DFT results

hydroxylated m-ZrO2(-111) slab with 4.5 bridge-bonded OH per nm² of surface, surface Zr atom (bonded to 6 O, and to 2 O of the adsorbate; 1.1 Å below the adsorbate-free surface's top heavy atom) beside reacted acetylacetone (enol) (split into C5H7O2 (on Zr) and H (on O)), at a coverage of 0.75/nm² by HSE06 ΔSCF on r2SCAN+rVV10 geometries (remark: its lab check passed, but had no case like this; its calibration, in a metal, may not carry over; other products may be lower; less sure for a transition metal in a compound) => Zr 3d5/2 core-level binding energy (CLBE, from the surface's pre-adsorption vacuum level, aligned to one measured peak) 186.62 eV